Crystal & Space group & Case & Functional & Remark & Result \\
\hline
WMoTe4 & - & P substituting for Te (site 2 of 4) in a sheet, 4.17% P & PBEsol & - & density of states within about 0.4 eV of the Fermi level 0.271 states/eV per atom \\
Si$_5$C$_4$Ge & I-4m2, No. 119 & - & r2SCAN & - & density of states within about 0.4 eV of the Fermi level 0.141 states/eV per atom \\
Al$_5$GaN$_3$As$_3$ & P3m1, No. 156 & - & r2SCAN & - & density of states within about 0.4 eV of the Fermi level 0.059 states/eV per atom \\
Si$_4$Ge$_3$C & P-43m, No. 215 & neutral vacancy on the germanium sublattice, supercell size: 32 atoms & LDA & - & density of states within about 0.4 eV of the Fermi level 0.234 states/eV per atom \\
TiHfCSi & Pmc2$_1$, No. 26 & - & PBE & - & density of states within about 0.4 eV of the Fermi level 0.368 states/eV per atom \\
Ti$_5$Si$_3$ & P6$_3$/mcm, No. 193 & germanium incorporated on the silicon sublattice, 8.33% Ge-doped & PBEsol & - & density of states within about 0.4 eV of the Fermi level 0.690 states/eV per atom \\
In$_6$N$_5$P & P3m1, No. 156 & tin incorporated on the indium sublattice (site 1 of 6), 16.7% Sn-doped & rSCAN & doubtful & density of states within about 0.4 eV of the Fermi level 0.177 states/eV per atom \\
AlPdLi$_2$ & F-43m, No. 216 & mercury incorporated on the aluminum sublattice, 1/8 substitution & BLYP & - & density of states within about 0.4 eV of the Fermi level 0.382 states/eV per atom \\
MoTiSr$_2$O$_6$ & I4/m, No. 87 & iron incorporated on the titanium sublattice, 1/4 substitution & r2SCAN & - & density of states within about 0.4 eV of the Fermi level 0.262 states/eV per atom; spin polarisation near the Fermi level 50.88 %; largest spin moment on one atom 3.625 μB \\
Pt$_8$Ge$_3$Si$_5$ & Pm, No. 6 & antimony incorporated on the germanium sublattice (next to 2 Ge and 6 Pt), 1/6 substitution & optB88-vdW & - & density of states within about 0.4 eV of the Fermi level 0.295 states/eV per atom \\
InAl2N2As & I-4m2 & Fe substituting for In, 1 in 5 & PBE & - & density of states within about 0.4 eV of the Fermi level 0.260 states/eV per atom; spin polarisation near the Fermi level -32.06 %; net spin moment of the cell 3.795 μB; largest spin moment on one atom 3.274 μB \\
Ti$_2$SeS & Imm2, No. 44 & tellurium incorporated on the selenium sublattice, 25% Te-doped & GFN1-xTB (tight binding) & - & density of states within about 0.4 eV of the Fermi level 3.281 states/eV per atom \\
face-centered tetragonal In & - & - & PBEsol+SOC & - & density of states within about 0.4 eV of the Fermi level 0.471 states/eV per atom \\
TaTi$_2$ZrSi$_8$ & Pmm2, No. 25 & antimony incorporated on the silicon sublattice (site 4 of 8), 3.12% Sb-doped & PBEsol & - & density of states within about 0.4 eV of the Fermi level 0.383 states/eV per atom \\
rutile-type CrO$_2$ & - & neutral vacancy on the oxygen sublattice, supercell size: 24 atoms & vdW-DF2 & - & density of states within about 0.4 eV of the Fermi level 0.331 states/eV per atom; spin polarisation near the Fermi level 99.08 %; net spin moment of the cell 18 μB; largest spin moment on one atom 2.340 μB \\
Ga3Al3N5P & P3m1 & - & r2SCAN+rVV10 & - & density of states within about 0.4 eV of the Fermi level 0.041 states/eV per atom \\